Q: What does DD-PBE0 on HSE06 geometries give for Sb at the Ga position (Sb$_{Ga}$) in zinc-blende gallium(III) phosphide (charge -1, spin 1/2, about C3v symmetry, nucleus: P with 4 Ga at 2.36 to 2.37 Å, 6.65 Å from the atom with the most spin, mean of 3 alike) (remark: the isotropic part lacks core polarization)?
A: The A$_{iso}$(³¹P) is 30.5 MHz and the dipolar ³¹P hyperfine coupling T (A∥ = A$_{iso}$ + 2T) is 2.08 MHz.